{"compound": "Cd3(TeO3)2Cl2", "space_group": "C2/m", "method": "r²SCAN+rVV10", "conduction-band density-of-states effective mass [mₑ]": 1.8, "Nc at 300 K [cm^-3]": 5.8e+19, "energy separation to the next conduction band [eV]": 0.47, "mh* [mₑ]": 1.3, "hole DOS effective mass [mₑ]": 2.1, "valence band effective density of states Nv at 300 K [cm^-3]": 7.4e+19}
{"compound": "Ca3AlAs3", "space_group": "Cmce", "method": "r²SCAN+rVV10", "conduction-band density-of-states effective mass [mₑ]": 0.55, "Nc at 300 K [cm^-3]": 1e+19, "energy separation to the next conduction band [eV]": 0.39, "mh* [mₑ]": 1.1, "hole DOS effective mass [mₑ]": 1.5, "valence band effective density of states Nv at 300 K [cm^-3]": 4.6e+19}
{"compound": "Rb2KEuF6", "space_group": "P2_1/c", "method": "r²SCAN", "conduction-band density-of-states effective mass [mₑ]": 27, "Nc at 300 K [cm^-3]": 3.6e+21, "energy distance to the next-lowest conduction band with the same spin orientation [eV]": 0.00, "separation between Ec↑ and Ec↓ [eV]": 3.73, "hole DOS effective mass [mₑ]": 33, "valence band effective density of states Nv at 300 K [cm^-3]": 4.7e+21}
{"compound": "ZrMo2O8", "space_group": "P-31c", "method": "r²SCAN+rVV10", "conduction-band density-of-states effective mass [mₑ]": 2.0, "Nc at 300 K [cm^-3]": 7.3e+19, "energy separation to the next conduction band [eV]": 0.00, "mh* [mₑ]": 7.2, "hole DOS effective mass [mₑ]": 12, "valence band effective density of states Nv at 300 K [cm^-3]": 1.1e+21}
{"compound": "Ba11Nb6S28", "space_group": "P1", "method": "r²SCAN+rVV10", "conduction-band density-of-states effective mass [mₑ]": 0.87, "Nc at 300 K [cm^-3]": 2e+19, "energy separation to the next conduction band [eV]": 0.27, "mh* [mₑ]": 3.1, "hole DOS effective mass [mₑ]": 2.6, "valence band effective density of states Nv at 300 K [cm^-3]": 1.1e+20}
{"compound": "Y4Te3Se4", "space_group": "C2/m", "method": "r²SCAN+rVV10", "conduction-band density-of-states effective mass [mₑ]": 1.4, "Nc at 300 K [cm^-3]": 4.1e+19, "energy separation to the next conduction band [eV]": 0.41, "mh* [mₑ]": 0.73, "hole DOS effective mass [mₑ]": 1.4, "valence band effective density of states Nv at 300 K [cm^-3]": 4.3e+19}
{"compound": "Ac2MgVO6", "space_group": "R-3", "method": "r²SCAN+U", "conduction-band density-of-states effective mass [mₑ]": 13, "Nc at 300 K [cm^-3]": 1.2e+21, "energy distance to the next-lowest conduction band with the same spin orientation [eV]": 0.00, "separation between Ec↑ and Ec↓ [eV]": 0.66, "mh* [mₑ]": 17, "hole DOS effective mass [mₑ]": 19}
{"compound": "Mg9Fe3Al8Si12O48", "space_group": "P1", "method": "r²SCAN+U", "conduction-band density-of-states effective mass [mₑ]": 20, "Nc at 300 K [cm^-3]": 2.3e+21, "energy distance to the next-lowest conduction band with the same spin orientation [eV]": 0.01, "separation between Ec↑ and Ec↓ [eV]": 0.04, "hole DOS effective mass [mₑ]": 18, "valence band effective density of states Nv at 300 K [cm^-3]": 1.9e+21}
{"compound": "FrNbF6", "space_group": "P4_2/mcm", "method": "r²SCAN", "conduction-band density-of-states effective mass [mₑ]": 26, "Nc at 300 K [cm^-3]": 3.3e+21, "energy separation to the next conduction band [eV]": 0.00, "mh* [mₑ]": 10, "hole DOS effective mass [mₑ]": 12, "valence band effective density of states Nv at 300 K [cm^-3]": 9.9e+20}
{"compound": "Ba2SrSn2O7", "space_group": "I4/mmm", "method": "r²SCAN", "conduction-band density-of-states effective mass [mₑ]": 0.38, "Nc at 300 K [cm^-3]": 5.9e+18, "energy separation to the next conduction band [eV]": 1.41, "mh* [mₑ]": 4.9, "hole DOS effective mass [mₑ]": 12, "valence band effective density of states Nv at 300 K [cm^-3]": 1.1e+21}
{"compound": "Sr3In2O5Br2", "space_group": "I4/mmm", "method": "r²SCAN+rVV10", "conduction-band density-of-states effective mass [mₑ]": 0.34, "Nc at 300 K [cm^-3]": 4.9e+18, "energy separation to the next conduction band [eV]": 1.03, "mh* [mₑ]": 0.79, "hole DOS effective mass [mₑ]": 2.3, "valence band effective density of states Nv at 300 K [cm^-3]": 8.8e+19}
{"compound": "NiFeV4O12", "space_group": "C2", "method": "r²SCAN+U", "conduction-band density-of-states effective mass [mₑ]": 8.0, "Nc at 300 K [cm^-3]": 5.6e+20, "energy distance to the next-lowest conduction band with the same spin orientation [eV]": 0.00, "separation between Ec↑ and Ec↓ [eV]": 0.03, "mh* [mₑ]": 18, "hole DOS effective mass [mₑ]": 8.8}
{"compound": "CdAlRhS4", "space_group": "P4_122", "method": "r²SCAN", "conduction-band density-of-states effective mass [mₑ]": 1.8, "Nc at 300 K [cm^-3]": 6.1e+19, "energy separation to the next conduction band [eV]": 0.00, "mh* [mₑ]": 2.1, "hole DOS effective mass [mₑ]": 3.4, "valence band effective density of states Nv at 300 K [cm^-3]": 1.6e+20}
{"compound": "CrXeF6", "space_group": "P2_1/c", "method": "r²SCAN+U+rVV10", "conduction-band density-of-states effective mass [mₑ]": 37, "Nc at 300 K [cm^-3]": 5.7e+21, "energy distance to the next-lowest conduction band with the same spin orientation [eV]": 0.00, "hole DOS effective mass [mₑ]": 22, "valence band effective density of states Nv at 300 K [cm^-3]": 2.6e+21, "splitting between the top valence band and the next same-spin band [eV]": 0.00}
{"compound": "Na2RuH2F8", "space_group": "C2/m", "method": "r²SCAN", "conduction-band density-of-states effective mass [mₑ]": 34, "Nc at 300 K [cm^-3]": 5.1e+21, "energy distance to the next-lowest conduction band with the same spin orientation [eV]": 0.17, "hole DOS effective mass [mₑ]": 20, "valence band effective density of states Nv at 300 K [cm^-3]": 2.2e+21, "splitting between the top valence band and the next same-spin band [eV]": 0.73}
{"compound": "Ba2NiF6", "space_group": "P-3m1", "method": "r²SCAN+U", "conduction-band density-of-states effective mass [mₑ]": 25, "Nc at 300 K [cm^-3]": 3.2e+21, "energy distance to the next-lowest conduction band with the same spin orientation [eV]": 0.00, "mh* [mₑ]": 21, "hole DOS effective mass [mₑ]": 18, "valence band effective density of states Nv at 300 K [cm^-3]": 1.9e+21}
{"compound": "Rb2KIrF6", "space_group": "Fm-3m", "method": "r²SCAN", "conduction-band density-of-states effective mass [mₑ]": 5.7, "Nc at 300 K [cm^-3]": 3.4e+20, "energy separation to the next conduction band [eV]": 0.10, "mh* [mₑ]": 18, "hole DOS effective mass [mₑ]": 37, "valence band effective density of states Nv at 300 K [cm^-3]": 5.7e+21}
{"compound": "Tl3Tb2BiSe6", "space_group": "C2/m", "method": "r²SCAN+rVV10", "conduction-band density-of-states effective mass [mₑ]": 0.33, "Nc at 300 K [cm^-3]": 4.7e+18, "energy separation to the next conduction band [eV]": 0.73, "mh* [mₑ]": 0.36, "hole DOS effective mass [mₑ]": 0.38, "valence band effective density of states Nv at 300 K [cm^-3]": 5.8e+18}
{"compound": "PZT 50/50 (Pb2ZrTiO6)", "space_group": "P4mm", "method": "r²SCAN", "conduction-band density-of-states effective mass [mₑ]": 3.2, "Nc at 300 K [cm^-3]": 1.4e+20, "energy separation to the next conduction band [eV]": 0.11, "mh* [mₑ]": 0.61, "hole DOS effective mass [mₑ]": 1.0, "valence band effective density of states Nv at 300 K [cm^-3]": 2.7e+19}
{"compound": "RbRu2(P2O7)2", "space_group": "P-1", "method": "r²SCAN", "conduction-band density-of-states effective mass [mₑ]": 11, "Nc at 300 K [cm^-3]": 9.6e+20, "energy distance to the next-lowest conduction band with the same spin orientation [eV]": 0.09, "mh* [mₑ]": 3.4, "hole DOS effective mass [mₑ]": 6.1, "valence band effective density of states Nv at 300 K [cm^-3]": 3.8e+20}
{"compound": "HgZnS2", "space_group": "R3m", "method": "r²SCAN", "conduction-band density-of-states effective mass [mₑ]": 0.11, "Nc at 300 K [cm^-3]": 9.1e+17, "energy separation to the next conduction band [eV]": 2.03, "mh* [mₑ]": 0.71, "hole DOS effective mass [mₑ]": 1.6, "valence band effective density of states Nv at 300 K [cm^-3]": 5.3e+19}
{"compound": "FeTe2O5", "space_group": "Pna21", "method": "r²SCAN+U", "conduction-band density-of-states effective mass [mₑ]": 1.5, "Nc at 300 K [cm^-3]": 4.8e+19, "energy distance to the next-lowest conduction band with the same spin orientation [eV]": 0.26, "mh* [mₑ]": 47, "hole DOS effective mass [mₑ]": 21, "valence band effective density of states Nv at 300 K [cm^-3]": 2.4e+21}
{"compound": "Cs2ZrBi2", "space_group": "Ibam", "method": "r²SCAN+rVV10", "conduction-band density-of-states effective mass [mₑ]": 4.3, "Nc at 300 K [cm^-3]": 2.2e+20, "energy separation to the next conduction band [eV]": 0.02, "mh* [mₑ]": 0.35, "hole DOS effective mass [mₑ]": 0.65, "valence band effective density of states Nv at 300 K [cm^-3]": 1.3e+19}
{"compound": "Zn2OSe", "space_group": "I-42d", "method": "r²SCAN", "conduction-band density-of-states effective mass [mₑ]": 0.14, "Nc at 300 K [cm^-3]": 1.3e+18, "energy separation to the next conduction band [eV]": 2.51, "mh* [mₑ]": 1.9, "hole DOS effective mass [mₑ]": 5.1, "valence band effective density of states Nv at 300 K [cm^-3]": 2.9e+20}